KSr2O6I (R-3, rhombohedral); r2SCAN+D3(BJ) (remark: doubtful: it includes the strain energy of another functional's geometry); formation enthalpy -2.01 eV atom⁻¹
Ga2AlAs2P (Cm, monoclinic); PET-OMAD-S+D3(BJ) (machine-learned potential); formation enthalpy -0.33 eV atom⁻¹